With PBEsol on HSE06 geometries, we obtain for the Ga_Zr–V_O pair in monoclinic ZrO2 (charge 0, spin 1/2, on the O site with 3 Zr at a mean 2.09 Å, about C1 symmetry, nucleus: O with 1 Ga at 1.91 Å and 2 Zr at 2.04 to 2.16 Å, 4.04 Å from the atom with the most spin) (remark: this charge is never the stable one) an isotropic ¹⁷O hyperfine constant A_iso of -22.6 MHz, a ¹⁷O anisotropic HFCC A_aniso (A∥ = A_iso + 2A_aniso) of -2.61 MHz, a ¹⁷O quadrupole coupling constant of -2.50 MHz and a spin density integrated over the atom's Voronoi cell of 0.033 electrons.
Calculations on an O atom (bonded to 1 In and 3 Zn; 3.28 Å from the defect) at an O vacancy holding one H (charge -1; as H on metal; the missing O was bonded to 1 In and 3 Zn; nearest metals In at 1.6 Å, Zn at 2.0 Å, Zn at 2.0 Å, Zn at 2.2 Å and Zn at 3.1 Å) in In-Ga-Zn oxide (amorphous, 2:1:3 metal atomic ratio) with LAK on r2SCAN geometries (remark: such values missed their lab check; a learned potential made the glass; it may ionize in a larger cell; metals trap two of the electrons, and in HSE06 such forms are almost never as stable as charge +1) yield a nuclear quadrupole coupling constant C_Q of ¹⁷O of 0.87 MHz.